DFT results

r2SCAN+rVV10 gives Si$_{2}$O$_{3}$ClF (space group P3, trigonal) an E$_{form}$ of -2.81 eV atom⁻¹.
PBE predicts that cesium calcium chloride (CsCaCl$_{3}$) (space group Cmcm, orthorhombic) has an E$_{form}$ of -2.31 eV atom⁻¹.
r²SCAN predicts that intermetallic K$_{15}$Gd$_{2}$Bi$_{3}$ (space group P$\bar{3}$m1, trigonal) has an E$_{form}$ of -0.23 eV atom⁻¹.
r²SCAN gives nickel(III) oxyhydroxide (NiO(OH)) (space group Cmc2$_{1}$, orthorhombic) (remark: the magnetic order is undecided) a largest local moment of 0.85 Bohr magnetons, a magnetization of 0.00 T and a min(E$_{non}$-FM) − E$_{FM}$ of -1.5 meV per magnetic atom.